At the level of a mean-field microkinetic model on RPBE//rev-vdW-DF2 (worse than guessing on published processes), the Ir(Me-amd)(CO)2/CH3CH2OH process for thermal Ir ALD on Ir(111) (doses: 10 Pa for 2 s then 100 Pa for 10 s, with 5 s purges, Me-amd: N,N'-dimethylacetamidinate) (remark: this model missed its lab check; the model has no sink for the precursor's carbon, so any that stays limits growth; no growth of Ir, with solid C favoured; that may be false, as this functional puts deposition too far uphill) shows a net areal density of Ir atoms added per cycle at 100 °C of 0.0081 atoms/nm².